CdAt2 [Fdd2, No. 43]; HISS+SOC; calculated band gap 1.50 eV
SnAuAg [F-43m, No. 216], neutral gold-site vacancy (V_Au), 24-atom supercell, elemental reference states; r²SCAN+D3(BJ) (remark: doubtful: it includes the strain energy of another functional's geometry); formation enthalpy 1.05 eV
Y8Ge5Te [I-4, No. 82]; r²SCAN+rVV10; near-Fermi-level density of states (DOS, window half-width ≈ 0.4 eV) 0.657 states/eV per atom
Ba4GeP [P4/mmm, No. 123]; AM05; near-Fermi-level density of states (DOS, window half-width ≈ 0.4 eV) 0.619 states/eV per atom
Y2NBi [P4/nmm]; WC (remark: doubtful: it includes the strain energy of another functional's geometry); ΔHf -1.40 eV atom⁻¹
SnAuPd [I4mm, No. 107], (110) surface plane, 12.5-Å-thick slab; HSE06 (remark: doubtful: it includes the strain energy of another functional's geometry); γ_surf 0.50 J/m^2
SnMnAg2S4 [I-4, No. 82], lead-for-tin substitution (Pb_Sn), sublattice concentration 1/4; revPBE0; calculated widest gap in the density of states around EF 2.179 eV; calculated E_LUMO − E_HOMO 2.179 eV; total spin magnetic moment of the cell 0.000 μ_B; maximum spin magnetic moment on a single atom 4.493 μ_B; vs lab value: undoped SnMnAg2S4 (monoclinic): band gap = 2.0 eV
PdPtLa2Mg4 [Amm2, No. 38], (010) surface plane, 4.3-Å-thick slab; WC; calculated band gap 0.00 eV
Ga3Mo [P42/mnm, No. 136], neutral gallium-site vacancy (V_Ga) (3-fold site), 32-atom cell, Ga-rich growth conditions; r2SCAN; formation enthalpy 2.46 eV
Zn2CdMg2Se5 [Imm2, No. 44]; PBEsol; ΔHf -0.86 eV atom⁻¹
Sn2Mg2GeO8 [C2/m, No. 12], neutral oxygen-site vacancy (V_O) (next to 3 Mg and 1 Sn), calculated in a cell of 26 atoms; LC-ωPBE; calculated widest gap in the density of states around EF 7.971 eV; calculated E_LUMO − E_HOMO 7.971 eV
RhLiRb2H6 [P-3m1, No. 164], neutral lithium-site vacancy (V_Li), 60-atom supercell, elemental reference states; PBEsol; formation enthalpy 3.52 eV